Calculated properties

H_i defect in amorphous In-Ga-Zn oxide, cation ratio In:Ga:Zn = 3:2:1, E_F = E_CBM, μ = ½E(H2) by HSE06 (remark: a learned potential made the glass; not checked against measurements) => standard deviation over samples of the formation energy at the most stable site (charge +1) 0.15 eV, standard deviation over samples of the formation energy at the most stable site (charge -1, counting only the hydride at -1) 0.21 eV
O-vacancy defect in an a-In-Ga-O film composition of In:Ga = 1:2 (atomic), E_F = E_CBM, μ = ½E(O2) by HSE06 (remark: a learned potential made the glass; not checked against measurements) => standard deviation over samples of the formation energy at the most stable site (charge +2) 0.23 eV, standard deviation over samples of the formation energy at the most stable site (charge 0) 0.17 eV
O-vacancy defect in an a-In-Ga-O film composition of In:Ga = 1:5 (atomic), E_F = E_CBM, μ = ½E(O2) by DD-PBE0 (remark: a learned potential made the glass; not checked against measurements) => standard deviation over samples of the formation energy at the most stable site (charge +2) 0.17 eV, standard deviation over samples of the formation energy at the most stable site (charge 0) 0.22 eV
H_i defect in amorphous In-Ga-Zn oxide, cation ratio In:Ga:Zn = 1:3:2, E_F = E_CBM, μ = ½E(H2) by HSE06 (remark: a learned potential made the glass; not checked against measurements) => standard deviation over samples of the formation energy at the most stable site (charge +1) 0.17 eV, standard deviation over samples of the formation energy at the most stable site (charge -1, counting only the hydride at -1) 0.13 eV
H interstitial in amorphous In-Ga-O (In:Ga = 2:1), E_F = E_CBM, μ = ½E(H2) by HSE06 (remark: a learned potential made the glass; not checked against measurements) => standard deviation over samples of the formation energy at the most stable site (charge +1) 0.13 eV, standard deviation over samples of the formation energy at the most stable site (charge -1, counting only the hydride at -1) 0.21 eV
O-vacancy defect in a-In-Ga-Zn-O of metal composition In:Ga:Zn = 1:1:2 (atomic), E_F = E_CBM, μ = ½E(O2) by DD-PBE0 (remark: a learned potential made the glass; not checked against measurements) => standard deviation over samples of the formation energy at the most stable site (charge +2) 0.27 eV, standard deviation over samples of the formation energy at the most stable site (charge 0) 0.17 eV
H interstitial in amorphous Ga-Zn-O (Ga:Zn = 2:1), E_F = E_CBM, μ = ½E(H2) by HSE06 (relaxed in HSE06) (remark: a learned potential made the glass; not checked against measurements) => standard deviation over samples of the formation energy at the most stable site (charge +1) 0.15 eV, standard deviation over samples of the formation energy at the most stable site (charge -1, counting only the hydride at -1) 0.33 eV
V_O in a-In2O3, E_F = E_CBM, μ = ½E(O2) by r²SCAN (remark: a learned potential made the glass; not checked against measurements) => standard deviation over samples of the formation energy at the most stable site (charge +2) 0.11 eV, standard deviation over samples of the formation energy at the most stable site (charge 0) 0.24 eV